Relaxed structures from a DFT study of Cu on Si's site at the C core of the 90° Shockley partial in SiC (F-43m)

They can include metastable forms and reference structures, such as a clean host or a free molecule. Learned potentials proposed many of the starting structures, and made any amorphous part.

The defect in the dipole's cell (C288CuSi287, charge -1, net moment 2 μB), relaxed in r2SCAN:
576
Lattice="15.0888 -15.1411 0.0158 16.9147 15.1411 -0.0209 0 0 12.3218" pbc="T T T"
Si 17.458 -12.283 0.011
C 12.054 -10.414 0.01
Si 13.837 -9.778 0.009
C 8.442 -7.88 0.016
C 15.641 -5.363 0.005
C 20.929 -5.38 0.012
Si 22.716 -4.799 0.039
Si 6.6 -4.694 0.011
Si 17.433 -4.734 0.002
C 22.753 -2.903 0.03
C 27.849 -2.917 0.01
C 6.524 -2.803 0.005
C 17.537 -2.844 0
Si 2.874 -2.194 0.011
Si 14.034 -2.197 0
C 2.615 -0.308 0.032
C 14.293 -0.314 0.002
Si 0.81 0.322 0.004
Si 6.05 0.363 0.016
C 16.278 2.212 -0.003
C 27.268 2.158 0.006
Si 18.08 2.843 -0.007
Si 29.043 2.829 -0.006
Si 12.823 2.899 -0.001
C 18.153 4.734 0
C 23.548 4.683 0.028
C 12.867 4.764 0.006
Si 25.351 5.331 0.004
Si 9.348 5.384 -0.007
Si 14.628 5.379 0.003
Si 19.95 5.355 0.004
C 9.348 7.223 0.01
C 14.637 7.255 0.007
C 19.967 7.254 0.002
Si 11.103 7.852 0.026
Si 16.399 7.888 0
Si 21.755 7.888 0.006
C 16.365 9.775 -0.004
C 21.731 9.79 -0.004
Si 12.834 10.352 0.014
Si 18.127 10.41 -0.007
C 18.031 12.299 -0.015
Si 14.47 12.907 -0.016
Si 10.914 0.5 0.137
Si 23.543 2.755 0.065
C 11.106 9.713 0.065
Si 24.52 -2.331 0.17
C 25.057 -0.501 0.608
Si 8.813 0.505 1.165
C 26.592 -0.494 1.318
C 9.409 -2.732 1.448
C 13.052 -12.935 1.547
Si 14.814 -12.295 1.55
C 14.738 -10.406 1.548
C 20.032 -10.366 1.53
Si 16.507 -9.77 1.546
C 11.129 -7.886 1.546
C 16.491 -7.884 1.544
C 21.778 -7.881 1.538
Si 12.93 -7.253 1.547
Si 18.264 -7.248 1.542
C 12.964 -5.352 1.546
C 18.289 -5.368 1.542
C 7.549 -5.296 1.547
Si 20.069 -4.754 1.541
Si 9.367 -4.66 1.507
Si 14.771 -4.729 1.544
C 20.147 -2.867 1.538
C 14.877 -2.836 1.546
Si 11.339 -2.151 1.525
Si 16.697 -2.204 1.537
C 22.17 -0.379 1.488
C 16.934 -0.316 1.525
Si 18.761 0.311 1.496
Si 30.173 0.311 1.512
C 3.261 2.229 1.533
C 13.647 2.219 1.54
C 18.96 2.201 1.527
C 8.449 2.317 1.466
Si 20.795 2.805 1.532
Si 4.983 2.907 1.516
Si 10.202 2.943 1.526
Si 15.425 2.85 1.54
C 15.496 4.737 1.542
C 20.846 4.712 1.542
C 26.243 4.667 1.539
C 10.224 4.786 1.543
Si 6.7 5.406 1.507
Si 11.99 5.38 1.547
Si 17.274 5.369 1.54
C 17.291 7.26 1.541
C 22.667 7.254 1.549
Si 19.071 7.892 1.54
C 19.042 9.788 1.536
Si 15.467 10.395 1.54
Si 20.821 10.432 1.535
C 15.373 12.281 1.525
Si 17.109 12.931 1.524
C 16.888 14.822 1.519
Si 11.131 -9.804 1.551
Si 23.552 -7.291 1.553
Si 7.544 -7.23 1.558
C 23.543 -5.446 1.589
Si 25.292 -4.844 1.631
C 3.825 -2.812 1.555
Si 21.925 -2.274 1.55
Si 26.964 -2.333 1.556
Si 5.61 -2.143 1.568
C 5.336 -0.257 1.613
C 11.756 -0.301 1.588
Si 3.481 0.345 1.563
Si 13.5 0.328 1.558
Si 26.267 2.726 1.552
Si 22.653 5.329 1.567
C 11.994 7.239 1.562
Si 13.749 7.872 1.55
C 13.725 9.749 1.556
C 25.264 -2.997 1.717
C 24.383 2.108 1.656
Si 23.919 0.229 1.869
C 9.092 -0.278 2.893
Si 8.602 -2.103 3.021
C 29.279 -0.336 3.011
Si 21.339 0.27 3.015
Si 27.4 0.262 2.963
Si 7.579 2.949 3.014
C 7.581 4.801 3.042
C 15.715 -12.926 3.089
Si 17.465 -12.284 3.092
C 12.05 -10.422 3.088
C 17.395 -10.401 3.086
Si 13.834 -9.782 3.087
Si 19.152 -9.757 3.08
C 8.441 -7.883 3.096
C 13.822 -7.887 3.085
C 19.132 -7.887 3.081
Si 15.608 -7.255 3.084
Si 20.899 -7.27 3.079
Si 10.236 -7.231 3.083
C 15.642 -5.365 3.082
C 20.9 -5.414 3.082
C 10.255 -5.302 3.07
Si 22.671 -4.847 3.094
Si 12.079 -4.704 3.085
Si 17.43 -4.735 3.08
Si 6.652 -4.636 3.093
C 22.672 -3.017 3.087
C 27.85 -2.904 3.104
C 12.163 -2.806 3.095
C 17.532 -2.846 3.077
C 6.646 -2.669 3.091
Si 2.867 -2.197 3.089
Si 14.024 -2.191 3.089
Si 19.325 -2.223 3.074
C 2.624 -0.306 3.087
C 14.295 -0.307 3.111
C 19.544 -0.332 3.054
Si 0.823 0.324 3.071
Si 10.865 0.345 3.091
Si 16.104 0.324 3.084
C 11.016 2.232 3.061
C 16.285 2.213 3.077
C 21.657 2.161 3.095
C 27.243 2.163 3.065
C 5.822 2.352 3.068
Si 18.086 2.842 3.072
Si 29.031 2.818 3.06
Si 12.79 2.853 3.077
C 12.849 4.732 3.085
C 18.159 4.737 3.078
C 23.545 4.683 3.128
Si 25.351 5.328 3.086
Si 9.346 5.398 3.075
Si 14.619 5.362 3.083
Si 19.956 5.36 3.082
C 9.342 7.247 3.087
C 14.633 7.243 3.088
C 19.977 7.266 3.08
Si 11.109 7.846 3.106
Si 16.397 7.882 3.082
Si 21.771 7.906 3.085
C 11.098 9.697 3.135
C 16.366 9.77 3.079
C 21.763 9.83 3.076
Si 12.829 10.355 3.098
Si 18.126 10.407 3.075
C 18.027 12.297 3.065
Si 14.465 12.915 3.057
Si 6.014 0.502 3.215
Si 23.532 2.756 3.185
Si 24.354 -2.353 3.267
C 23.843 -0.513 3.731
Si 8.106 0.511 4.25
C 22.302 -0.497 4.401
C 26.734 -0.381 4.548
C 8.438 2.319 4.549
C 13.038 -12.938 4.622
Si 14.808 -12.3 4.627
C 14.734 -10.409 4.628
C 20.03 -10.363 4.63
Si 11.149 -9.781 4.629
Si 16.505 -9.773 4.627
C 11.139 -7.873 4.622
C 16.487 -7.887 4.625
C 21.779 -7.879 4.62
Si 18.26 -7.253 4.622
Si 23.549 -7.279 4.639
Si 7.543 -7.231 4.637
Si 12.935 -7.248 4.624
C 12.968 -5.352 4.62
C 18.281 -5.374 4.619
C 23.542 -5.426 4.627
C 7.549 -5.3 4.633
Si 20.058 -4.766 4.618
Si 9.364 -4.663 4.623
Si 14.772 -4.73 4.621
C 20.131 -2.89 4.615
C 3.808 -2.831 4.624
C 14.882 -2.841 4.621
C 9.402 -2.735 4.619
Si 21.905 -2.326 4.607
Si 26.957 -2.277 4.633
Si 16.697 -2.204 4.618
Si 5.575 -2.144 4.628
C 16.937 -0.317 4.619
Si 3.419 0.337 4.646
Si 13.437 0.34 4.647
Si 18.742 0.316 4.6
Si 30.152 0.309 4.571
C 3.254 2.23 4.622
C 13.636 2.22 4.622
C 18.948 2.208 4.615
Si 15.423 2.847 4.618
Si 20.774 2.822 4.619
Si 26.338 2.805 4.637
Si 4.979 2.912 4.62
Si 10.195 2.899 4.598
C 15.494 4.734 4.623
C 20.839 4.723 4.626
C 26.278 4.712 4.621
C 10.218 4.761 4.61
Si 22.647 5.341 4.649
Si 6.701 5.404 4.594
Si 11.984 5.369 4.628
Si 17.274 5.365 4.62
C 11.99 7.233 4.641
C 17.291 7.256 4.622
C 22.664 7.261 4.63
Si 13.748 7.866 4.629
Si 19.07 7.887 4.621
C 13.723 9.741 4.63
C 19.039 9.781 4.615
Si 15.464 10.396 4.617
Si 20.815 10.423 4.614
C 15.372 12.286 4.603
Si 17.11 12.932 4.602
C 16.89 14.825 4.584
Si 25.297 -4.831 4.687
C 25.278 -2.976 4.74
Si 11.296 -2.154 4.651
C 5.163 -0.282 4.682
C 11.575 -0.271 4.695
C 24.557 2.142 4.741
Si 24.986 0.254 4.955
C 7.825 -0.284 5.961
Si 21.512 0.262 6.044
Si 19.335 -2.221 6.149
Si 8.32 -2.137 6.093
C 19.631 -0.335 6.098
C 29.361 -0.339 6.126
Si 27.565 0.261 6.082
C 21.688 2.163 6.134
C 5.874 2.256 6.144
Si 7.588 2.936 6.102
C 7.579 4.788 6.127
Si 9.345 5.387 6.148
C 18.031 12.299 6.147
Si 14.469 12.906 6.144
C 15.708 -12.926 6.17
Si 17.458 -12.283 6.172
C 12.053 -10.415 6.171
C 17.395 -10.397 6.168
Si 13.836 -9.778 6.17
Si 19.149 -9.739 6.163
C 8.442 -7.88 6.177
C 13.822 -7.883 6.166
C 19.136 -7.868 6.162
Si 15.608 -7.254 6.166
Si 10.241 -7.24 6.164
Si 20.908 -7.248 6.161
C 15.638 -5.363 6.162
C 20.921 -5.378 6.153
C 10.271 -5.328 6.15
Si 22.699 -4.786 6.167
Si 6.6 -4.694 6.172
Si 12.09 -4.715 6.162
Si 17.427 -4.734 6.158
C 22.749 -2.894 6.17
C 27.848 -2.917 6.168
C 6.524 -2.803 6.167
C 12.194 -2.824 6.161
C 17.533 -2.843 6.156
Si 2.874 -2.194 6.172
Si 14.034 -2.198 6.163
C 2.615 -0.308 6.193
C 14.293 -0.314 6.164
Si 0.81 0.322 6.165
Si 16.094 0.323 6.152
Si 6.05 0.363 6.177
C 16.278 2.212 6.159
C 27.267 2.158 6.166
C 11.072 2.344 6.155
Si 18.08 2.842 6.155
Si 23.543 2.756 6.226
Si 29.042 2.829 6.154
Si 12.824 2.899 6.162
C 18.154 4.734 6.162
C 23.549 4.684 6.189
C 12.868 4.763 6.169
Si 25.351 5.331 6.165
Si 14.628 5.378 6.165
Si 19.95 5.355 6.166
C 9.343 7.233 6.154
C 14.637 7.255 6.17
C 19.967 7.254 6.164
Si 11.101 7.853 6.182
Si 16.399 7.888 6.163
Si 21.756 7.889 6.168
C 11.091 9.713 6.206
C 16.365 9.775 6.159
C 21.731 9.791 6.158
Si 12.828 10.353 6.167
Si 18.127 10.409 6.155
Si 24.518 -2.33 6.332
Si 10.914 0.5 6.299
C 25.056 -0.501 6.767
Si 8.813 0.506 7.326
C 26.591 -0.494 7.477
C 23.566 -5.459 7.602
C 9.409 -2.732 7.609
C 22.168 -0.373 7.64
C 8.448 2.318 7.627
C 13.052 -12.935 7.707
Si 14.814 -12.295 7.711
C 14.738 -10.406 7.709
C 20.031 -10.368 7.69
Si 11.13 -9.804 7.712
Si 16.507 -9.77 7.708
C 11.129 -7.886 7.707
C 16.49 -7.885 7.705
C 21.774 -7.883 7.695
Si 12.93 -7.254 7.708
Si 23.539 -7.275 7.71
Si 7.545 -7.23 7.72
Si 18.265 -7.246 7.704
C 12.965 -5.353 7.707
C 18.28 -5.367 7.691
C 7.55 -5.296 7.708
Si 20.073 -4.751 7.697
Si 9.367 -4.66 7.669
Si 14.773 -4.73 7.706
C 20.142 -2.866 7.689
C 3.825 -2.812 7.716
C 14.879 -2.837 7.708
Si 21.922 -2.282 7.705
Si 26.962 -2.333 7.716
Si 11.339 -2.151 7.687
Si 16.699 -2.206 7.699
Si 5.61 -2.143 7.729
C 16.936 -0.318 7.686
Si 3.48 0.345 7.724
Si 13.501 0.328 7.72
Si 18.764 0.309 7.658
Si 30.172 0.311 7.672
C 3.26 2.229 7.694
C 13.648 2.219 7.703
C 18.961 2.2 7.689
Si 26.266 2.725 7.713
Si 15.425 2.85 7.702
Si 20.796 2.803 7.694
Si 4.983 2.906 7.677
Si 10.2 2.949 7.687
C 15.496 4.737 7.704
C 20.846 4.71 7.704
C 26.243 4.667 7.699
C 10.219 4.795 7.702
Si 22.654 5.328 7.728
Si 6.698 5.407 7.668
Si 11.987 5.384 7.708
Si 17.274 5.368 7.702
C 11.987 7.244 7.721
C 17.291 7.26 7.703
C 22.667 7.254 7.71
Si 13.743 7.874 7.711
Si 19.07 7.891 7.702
C 13.714 9.75 7.713
C 19.042 9.788 7.698
Si 15.46 10.395 7.7
Si 20.821 10.432 7.696
C 15.371 12.281 7.686
Si 17.108 12.93 7.685
C 16.887 14.822 7.679
Si 25.271 -4.84 7.789
C 5.336 -0.257 7.774
C 11.757 -0.3 7.75
C 24.384 2.108 7.816
C 25.267 -2.997 7.873
Si 23.916 0.225 8.03
C 9.091 -0.277 9.054
Si 27.399 0.261 9.124
C 15.714 -12.927 9.25
C 12.05 -10.422 9.249
C 17.394 -10.404 9.247
Si 13.834 -9.782 9.248
Si 19.151 -9.759 9.241
C 13.823 -7.887 9.246
C 19.129 -7.893 9.242
Si 15.61 -7.255 9.245
Si 20.907 -7.262 9.239
Si 10.236 -7.231 9.244
C 15.645 -5.366 9.244
C 20.803 -5.434 9.228
C 10.256 -5.302 9.231
Si 12.081 -4.704 9.247
Si 17.438 -4.737 9.24
C 22.664 -2.959 9.23
C 17.537 -2.848 9.239
Si 2.866 -2.197 9.25
Si 19.333 -2.23 9.234
Si 8.601 -2.103 9.182
C 2.623 -0.307 9.248
C 19.547 -0.337 9.215
C 29.279 -0.336 9.172
Si 0.822 0.323 9.231
Si 16.106 0.323 9.245
Si 21.344 0.26 9.178
C 11.015 2.236 9.221
C 16.286 2.212 9.239
C 27.242 2.163 9.225
C 5.822 2.352 9.229
Si 18.088 2.84 9.234
Si 29.031 2.818 9.221
Si 12.789 2.856 9.237
Si 7.578 2.952 9.175
C 12.846 4.735 9.246
C 18.159 4.736 9.239
C 7.579 4.803 9.203
Si 25.351 5.327 9.247
Si 9.34 5.412 9.236
Si 14.617 5.364 9.244
Si 19.956 5.358 9.243
C 14.629 7.245 9.248
C 9.332 7.26 9.247
C 19.977 7.265 9.241
Si 16.394 7.883 9.243
Si 21.771 7.906 9.246
C 16.361 9.77 9.239
C 21.763 9.83 9.237
Si 18.123 10.407 9.235
C 18.026 12.296 9.226
Si 14.462 12.915 9.218
Si 17.464 -12.285 9.253
C 8.442 -7.883 9.257
Cu 22.72 -4.906 9.283
Si 6.652 -4.636 9.254
C 27.848 -2.903 9.264
C 12.164 -2.806 9.256
C 6.646 -2.669 9.252
Si 14.026 -2.191 9.25
C 14.296 -0.308 9.272
Si 10.864 0.347 9.252
C 21.659 2.156 9.257
Si 23.532 2.754 9.345
C 23.546 4.681 9.289
Si 11.097 7.854 9.266
C 11.083 9.702 9.297
Si 12.815 10.356 9.258
Si 24.354 -2.374 9.425
Si 6.014 0.503 9.376
C 23.847 -0.514 9.891
Si 8.106 0.512 10.411
C 22.301 -0.504 10.571
C 26.736 -0.381 10.71
Si 30.152 0.308 10.731
C 8.438 2.32 10.71
C 16.889 14.825 10.745
C 13.038 -12.938 10.783
Si 14.808 -12.3 10.788
C 14.734 -10.41 10.789
C 20.03 -10.364 10.791
Si 11.149 -9.781 10.79
Si 16.505 -9.773 10.787
C 11.139 -7.873 10.783
C 16.488 -7.887 10.786
C 21.78 -7.879 10.784
Si 18.263 -7.252 10.781
Si 23.549 -7.26 10.814
Si 7.543 -7.232 10.797
Si 12.936 -7.248 10.785
C 12.971 -5.352 10.782
C 18.283 -5.375 10.788
C 7.549 -5.3 10.793
Si 20.077 -4.766 10.78
Si 9.364 -4.663 10.783
Si 14.777 -4.73 10.783
C 20.134 -2.893 10.783
C 3.807 -2.831 10.784
C 14.885 -2.841 10.783
C 9.402 -2.735 10.78
Si 21.911 -2.35 10.771
Si 26.955 -2.278 10.795
Si 11.296 -2.154 10.811
Si 16.702 -2.206 10.779
Si 5.575 -2.144 10.789
C 5.163 -0.282 10.843
C 16.939 -0.319 10.78
Si 3.418 0.336 10.807
Si 13.437 0.34 10.807
Si 18.745 0.312 10.762
C 3.254 2.229 10.783
C 13.636 2.221 10.781
C 18.949 2.205 10.777
Si 15.423 2.847 10.778
Si 20.776 2.817 10.781
Si 26.338 2.804 10.798
Si 4.979 2.913 10.781
Si 10.194 2.904 10.758
C 15.493 4.735 10.782
C 20.839 4.721 10.788
C 26.279 4.711 10.782
C 10.215 4.766 10.77
Si 22.647 5.34 10.809
Si 6.701 5.409 10.755
Si 11.981 5.373 10.788
Si 17.274 5.365 10.78
C 11.986 7.236 10.801
C 17.29 7.256 10.781
C 22.664 7.26 10.791
Si 13.743 7.868 10.789
Si 19.069 7.887 10.781
C 13.717 9.742 10.79
C 19.038 9.781 10.775
Si 15.46 10.396 10.777
Si 20.815 10.422 10.775
C 15.37 12.286 10.764
Si 17.109 12.932 10.763
C 23.597 -5.458 10.942
Si 25.289 -4.837 10.869
C 25.279 -2.977 10.905
C 11.575 -0.27 10.854
C 24.557 2.141 10.902
Si 24.988 0.252 11.116
C 7.825 -0.285 12.121
Si 21.515 0.255 12.206
Si 27.566 0.261 12.243
C 15.709 -12.926 12.331
C 17.395 -10.397 12.329
Si 19.15 -9.739 12.322
C 13.823 -7.883 12.328
C 19.138 -7.868 12.324
Si 15.609 -7.253 12.326
Si 10.241 -7.24 12.325
Si 20.911 -7.248 12.32
C 10.271 -5.328 12.311
Si 12.09 -4.715 12.322
C 12.194 -2.824 12.321
Si 19.339 -2.223 12.311
Si 8.319 -2.137 12.253
C 19.632 -0.337 12.263
C 29.362 -0.339 12.288
Si 16.094 0.323 12.311
C 21.689 2.159 12.299
C 5.874 2.256 12.305
C 11.071 2.344 12.314
Si 7.588 2.936 12.263
C 7.58 4.788 12.29
